First-principles data

We ran r²SCAN+rVV10 on one Au atom on free-standing monolayer 1H-MoS2 with two neighbouring empty S columns (where it lands, in a periodic sheet of 77 atoms) and found that its E_HOMO vs. vacuum level on the side with the atom is -5.51 eV and its lowest unoccupied molecular orbital (LUMO) energy with respect to the vacuum on the atom's side of the sheet is -4.99 eV.
We ran r²SCAN+rVV10 on one Re atom on free-standing pristine monolayer 1T-HfSe2 (where it lands, in a periodic sheet of 48 atoms) and found that its E_HOMO vs. vacuum level on the side with the atom is -5.16 eV and its lowest unoccupied molecular orbital (LUMO) energy with respect to the vacuum on the atom's side of the sheet is -4.87 eV.
When one Ni atom on substrate-free monolayer 1H-WSe₂ with one vacant W site (where it lands from above, in a periodic sheet of 80 atoms) is calculated with HSE06+rVV10 on r²SCAN+rVV10 geometries, the E_HOMO vs. vacuum level on the side with the atom is -5.29 eV and the lowest unoccupied molecular orbital (LUMO) energy with respect to the vacuum on the atom's side of the sheet is -4.31 eV.
When one V atom on unsupported monolayer 1H-MoS₂ with a 21.8° tilt boundary of pentagon-heptagon pairs, Mo-Mo bonded (where it lands, in a periodic sheet of 120 atoms) is calculated with HSE06+rVV10 on r²SCAN+rVV10 geometries (remark: the cell has a second, opposite boundary), the E_HOMO vs. vacuum level on the side with the atom is -5.74 eV and the lowest unoccupied molecular orbital (LUMO) energy with respect to the vacuum on the atom's side of the sheet is -5.00 eV.
When individual Li atom on a free-standing 1H-WS₂ monolayer in which O occupies one S site of the upper S plane (where it lands from above, in a periodic sheet of 81 atoms) is calculated with HSE06+rVV10 on r²SCAN+rVV10 geometries (remark: the spin state depends on the k-mesh), the E_HOMO vs. vacuum level on the side with the atom is -3.77 eV and the lowest unoccupied molecular orbital (LUMO) energy with respect to the vacuum on the atom's side of the sheet is -3.51 eV.
When single Li atom on suspended single-layer 1H-MoTe₂ with one V_Te in the top face (where it lands from above, in a periodic sheet of 62 atoms) is calculated with HSE06+rVV10 on r²SCAN+rVV10 geometries, the E_HOMO vs. vacuum level on the side with the atom is -5.04 eV and the lowest unoccupied molecular orbital (LUMO) energy with respect to the vacuum on the atom's side of the sheet is -3.91 eV.
When one chromium atom on an unsupported 1H-WSe₂ monolayer with two neighbouring columns of selenium removed (where it lands, in a periodic sheet of 77 atoms) is calculated with r²SCAN+rVV10, the E_HOMO vs. vacuum level on the side with the atom is -5.09 eV and the lowest unoccupied molecular orbital (LUMO) energy with respect to the vacuum on the atom's side of the sheet is -4.39 eV.
When Co adatom on free-standing 1L 1H-WSe₂ with a V_W + 3V_Se defect complex of adjacent sites, cut from the upper face (where it lands from above, in a periodic sheet of 77 atoms) is calculated with HSE06+rVV10 on r²SCAN+rVV10 geometries, the E_HOMO vs. vacuum level on the side with the atom is -5.22 eV and the lowest unoccupied molecular orbital (LUMO) energy with respect to the vacuum on the atom's side of the sheet is -4.26 eV.
We ran HSE06+rVV10 on r²SCAN+rVV10 geometries on individual Co atom on a free-standing 1H-WS₂ monolayer in which O occupies one S site of the upper S plane (where it lands from above, in a periodic sheet of 81 atoms) and found that its E_HOMO vs. vacuum level on the side with the atom is -4.41 eV and its lowest unoccupied molecular orbital (LUMO) energy with respect to the vacuum on the atom's side of the sheet is -3.68 eV.
We ran HSE06+rVV10 on r²SCAN+rVV10 geometries on h-BN monolayer, free-standing, with a 21.8° tilt grain boundary of 5- and 7-membered rings with like-atom B-B bonds, and one Sc atom (where it lands from above, in a periodic sheet of 96 atoms) (remark: the cell has a second, opposite boundary) and found that its E_HOMO vs. vacuum level on the side with the atom is -3.59 eV and its lowest unoccupied molecular orbital (LUMO) energy with respect to the vacuum on the atom's side of the sheet is -2.24 eV.
We ran HSE06+rVV10 on r²SCAN+rVV10 geometries on free-standing monolayer 1H-MoSe2 with two neighbouring empty Se columns (in a periodic sheet of 77 atoms) and found that its absolute HOMO level on the vacuum scale is -5.70 eV and its lowest unoccupied level relative to vacuum is -4.52 eV.
When individual Na atom on a free-standing 1H-MoS₂ monolayer in which O occupies one S site of the upper S plane (where it lands from above, in a periodic sheet of 81 atoms) is calculated with HSE06+rVV10 on r²SCAN+rVV10 geometries (remark: the spin state depends on the k-mesh), the E_HOMO vs. vacuum level on the side with the atom is -4.01 eV and the lowest unoccupied molecular orbital (LUMO) energy with respect to the vacuum on the atom's side of the sheet is -3.72 eV.
We ran r²SCAN+rVV10 on Ag adatom on freestanding pristine 1H-WSe₂ monolayer, biaxially stretched by 6% (where it lands, in a periodic sheet of 81 atoms) (remark: the spin state depends on the k-mesh) and found that its E_HOMO vs. vacuum level on the side with the atom is -4.38 eV and its lowest unoccupied molecular orbital (LUMO) energy with respect to the vacuum on the atom's side of the sheet is -4.27 eV.
We ran HSE06+rVV10 on r²SCAN+rVV10 geometries on one Ni atom on unsupported monolayer 1H-MoS₂ with a 21.8° tilt boundary of pentagon-heptagon pairs, S-S bonded (where it lands, in a periodic sheet of 120 atoms) (remark: the cell has a second, opposite boundary) and found that its E_HOMO vs. vacuum level on the side with the atom is -5.80 eV and its lowest unoccupied molecular orbital (LUMO) energy with respect to the vacuum on the atom's side of the sheet is -5.43 eV.
When one Au atom on a free-standing octahedral (1T) HfSe₂ monolayer missing one Se atom from its upper face (where it lands from above, in a periodic sheet of 47 atoms) is calculated with r²SCAN+rVV10 (remark: the spin state depends on the k-mesh), the E_HOMO vs. vacuum level on the side with the atom is -4.96 eV and the lowest unoccupied molecular orbital (LUMO) energy with respect to the vacuum on the atom's side of the sheet is -4.83 eV.
When Mg adatom on free-standing 1L 1H-WSe₂ with a V_W + 3V_Se defect complex of adjacent sites, cut from the upper face (where it lands from above, in a periodic sheet of 77 atoms) is calculated with r²SCAN+rVV10, the E_HOMO vs. vacuum level on the side with the atom is -5.19 eV and the lowest unoccupied molecular orbital (LUMO) energy with respect to the vacuum on the atom's side of the sheet is -4.62 eV.
We ran HSE06+rVV10 on r²SCAN+rVV10 geometries on single Fe atom on suspended single-layer 1H-MoTe₂ with one V_Te in the top face (where it lands from above, in a periodic sheet of 62 atoms) and found that its E_HOMO vs. vacuum level on the side with the atom is -5.04 eV and its lowest unoccupied molecular orbital (LUMO) energy with respect to the vacuum on the atom's side of the sheet is -4.05 eV.
We ran r²SCAN+rVV10 on Al adatom on freestanding pristine 1H-WSe₂ monolayer, biaxially stretched by 2% (where it lands, in a periodic sheet of 81 atoms) (remark: the spin state depends on the k-mesh) and found that its E_HOMO vs. vacuum level on the side with the atom is -3.93 eV and its lowest unoccupied molecular orbital (LUMO) energy with respect to the vacuum on the atom's side of the sheet is -3.85 eV.
When one Pb atom on free-standing monolayer 1T-ZrS2 with two S vacancies, one in each face and as close as they can be (where it lands, in a periodic sheet of 46 atoms) is calculated with HSE06+rVV10 on r²SCAN+rVV10 geometries (remark: the spin state depends on the k-mesh), the E_HOMO vs. vacuum level on the side with the atom is -4.99 eV and the lowest unoccupied molecular orbital (LUMO) energy with respect to the vacuum on the atom's side of the sheet is -4.66 eV.
We ran HSE06+rVV10 on r²SCAN+rVV10 geometries on isolated Zr atom on a suspended pristine 1T-HfS₂ monolayer (where it lands, in a periodic sheet of 48 atoms) and found that its E_HOMO vs. vacuum level on the side with the atom is -4.89 eV and its lowest unoccupied molecular orbital (LUMO) energy with respect to the vacuum on the atom's side of the sheet is -4.32 eV.
We ran r²SCAN+rVV10 on one Ag atom on free-standing monolayer 1H-MoS2 with two S vacancies, one in each face and as close as they can be (where it lands, in a periodic sheet of 79 atoms) and found that its E_HOMO vs. vacuum level on the side with the atom is -5.06 eV and its lowest unoccupied molecular orbital (LUMO) energy with respect to the vacuum on the atom's side of the sheet is -4.50 eV.
When one Pb atom on free-standing monolayer 1H-MoS2 with a vacancy of one Mo and all its six S neighbours (where it lands, in a periodic sheet of 74 atoms) is calculated with HSE06+rVV10 on r²SCAN+rVV10 geometries, the E_HOMO vs. vacuum level on the side with the atom is -6.19 eV and the lowest unoccupied molecular orbital (LUMO) energy with respect to the vacuum on the atom's side of the sheet is -5.20 eV.
When one Mg atom on free-standing monolayer 1H-MoSe2 with two neighbouring empty Se columns (where it lands, in a periodic sheet of 77 atoms) is calculated with r²SCAN+rVV10, the E_HOMO vs. vacuum level on the side with the atom is -5.11 eV and the lowest unoccupied molecular orbital (LUMO) energy with respect to the vacuum on the atom's side of the sheet is -4.55 eV.
We ran r²SCAN+rVV10 on Al adatom on free-standing 1L 1H-MoS₂ with a V_Mo + 3V_S defect complex of adjacent sites, cut from the upper face (where it lands from above, in a periodic sheet of 77 atoms) and found that its E_HOMO vs. vacuum level on the side with the atom is -5.72 eV and its lowest unoccupied molecular orbital (LUMO) energy with respect to the vacuum on the atom's side of the sheet is -5.29 eV.